[r²SCAN] Na2Cu2Si4O11 in P-1: mean electron mass = 7.50 electron masses
[r2SCAN+rVV10] triclinic C14H16N2O2S in No. 2: shear modulus = 7.8 GPa, Young's modulus = 19.6 GPa, Poisson ratio = 0.26, density = 1.47 g/cm³, hydrostatic bulk modulus = 13.0 GPa, universal anisotropy index = 2.5
[r²SCAN] CoIr5Al6 in Cmmm: electrons per atom (filled shells, Co 3d) = 8.0, band centre from the Fermi level (filled shells, Co 3d) = -2.14 eV, electrons per atom (filled shells, Ir 5d) = 8.2, band centre from the Fermi level (filled shells, Ir 5d) = -3.84 eV, electrons per atom (filled shells, Al 3p) = 2.2, band centre from the Fermi level (filled shells, Al 3p) = -5.21 eV
[r²SCAN] Mg2NbPd8 in C2/m: nearest neighbours (Mg–Pd) = 2.67 Å, nearest neighbours (Nb–Pd) = 2.72 Å, nearest neighbours (Pd–Pd) = 2.74 Å